Compound	Symmetry	Theory	Result
tetragonal Sr2Ag4SnSb3	No. 115	r²SCAN+rVV10	mean Bader atomic volume of strontium 20.8 Å3; mean Bader atomic volume of silver 23.0 Å3; mean Bader atomic volume of tin 27.5 Å3; mean Bader atomic volume of antimony 31.4 Å3
tetragonal CaScPt2Ga	No. 119	DFT (r2SCAN)	ωp 4.07 eV; RMS Fermi velocity 5.18 ×10⁵ m/s; ρ0 × λ 16.0 ×10⁻¹⁶ Ω m²; smallest intraband plasma frequency 3.94 eV; largest principal plasma frequency 4.13 eV; ρ × λ (best axis) 15.4 ×10⁻¹⁶ Ω m²
monoclinic Ba4O3F2	No. 12	r²SCAN shifted to the HSE06 gap	photon energy hν at the 1 per micron onset of direct absorption 4.53 eV; computed offset of the absorption onset above the band gap 0.33 eV; photon energy hν at the 10 per micron onset of direct absorption 5.07 eV; 589 nm absorption coefficient due to k-conserving transitions 0.00 per μm; ideal solar cell efficiency for a 0.5 μm thick absorber with direct absorption only 0.0 %
rhombohedral Ni2SnSe3	No. 166	r²SCAN+rVV10	unscreened Drude plasma energy 3.60 eV; unscreened plasma energy (minimum over polarisation directions) 3.49 eV; lowest plasmon energy 19.17 eV; quasi-static Q_LSPR (−ε1/ε2) at 633 nm 0.16; percentage of solar radiation absorbed by an opaque slab 42 %; light transmittance τv of a 10 nm layer 23 %